Calculated properties

* wurtzite AlN (P63mc), Zn on Al's site, charge 0, spin 1/2, about C3v symmetry, nucleus: N with 3 Al at 1.90 Å and 1 Zn at 2.23 Å, with the most spin: HSE06 ¹⁴N HFC principal value A$_{ii}$ (lowest in magnitude) -11.3 MHz, ¹⁴N principal hyperfine coupling constant (middle by magnitude) -11.3 MHz, ¹⁴N HFC tensor principal value of greatest magnitude 77.8 MHz, part of the ¹⁴N hyperfine constant a$_{iso}$ due to core-electron spin polarization -29.6 MHz
* wurtzite GaN (P6$_{3}$mc), In$_{\mathrm{Ga}}$-V$_{\mathrm{Ga}}$ complex, charge 0, spin 3/2, about Cs symmetry, nucleus: N with 3 Ga at 1.94 Å, with the most spin: HSE06 ¹⁴N HFC principal value A$_{ii}$ (lowest in magnitude) -0.48 MHz, ¹⁴N principal hyperfine coupling constant (middle by magnitude) -0.50 MHz, ¹⁴N HFC tensor principal value of greatest magnitude 36.7 MHz, part of the ¹⁴N hyperfine constant a$_{iso}$ due to core-electron spin polarization -12.7 MHz
* h-BN (P63/mmc), Al on B's site next to Al on B's site, at the measured lattice, charge +1, spin 1/2, about C2 symmetry, nucleus: N with 2 B at 1.42 to 1.43 Å and 1 Al at 1.77 Å, 2.63 Å from the atom with the most spin, mean of 2 alike: HSE06 ¹⁴N HFC principal value A$_{ii}$ (lowest in magnitude) 5.28 MHz, ¹⁴N principal hyperfine coupling constant (middle by magnitude) 5.49 MHz, ¹⁴N HFC tensor principal value of greatest magnitude 20.0 MHz, part of the ¹⁴N hyperfine constant a$_{iso}$ due to core-electron spin polarization -4.63 MHz
* Si$_{2}$N$_{2}$O (Cmc2$_{1}$), Mn$_{\mathrm{Si}}$, charge 0, spin 3/2, about C1 symmetry, nucleus: N with 2 Si at 1.73 Å and 1 Mn at 1.81 Å, 1.81 Å from the atom with the most spin: HSE06 ¹⁴N HFC principal value A$_{ii}$ (lowest in magnitude) -2.52 MHz, ¹⁴N principal hyperfine coupling constant (middle by magnitude) -3.78 MHz, ¹⁴N HFC tensor principal value of greatest magnitude -8.47 MHz, part of the ¹⁴N hyperfine constant a$_{iso}$ due to core-electron spin polarization 1.00 MHz